## F_O defect in a-In-Ga-Zn-O with a cation ratio of In:Ga:Zn = 5:1:3, at an O site originally bonded to Zn at 1.99 Å, In at 2.08 Å, Zn at 2.12 Å, In at 2.19 Å, Fermi level at the conduction band minimum, against ½F2 and ½O2
HSE06 hybrid DFT results
remark: a learned potential made the glass; not checked against measurements; one site in one model; may include the glass's own relaxation; in a larger cell the conduction band may take its electrons
formation energy at charge -1: 0.57 eV

## near-interfacial V_O in an amorphous ZrO2/Al2O3 bilayer, both layers amorphous, 3.1 Å into the amorphous Al2O3 from interface 2, at a site bonded to 3 Al, Fermi level at the VBM of amorphous ZrO2, against O2 molecules
HISS results
remark: one site in one model; not checked against measurements
formation energy of the defect with charge q = +1: 2.29 eV
formation energy of the defect with charge q = 0: 6.62 eV